Compound; Space group; Method; Total magnetic moment per atom [μ_B/atom]
rhombohedral Na2LiNpI6; No. 146; r²SCAN+rVV10; 0.40